At the MS2 level, BaSr2CaZn intermetallic [No. 123] shows a D(E) averaged from about 0.2 eV below to about 0.2 eV above EF of 1.334 states/eV per atom.